compound  symmetry  functional  heat of formation [eV atom⁻¹]
LaMgTiN3  Pnma  r2SCAN  -1.36
Cd2BeO3  P-421m  r2SCAN  -1.79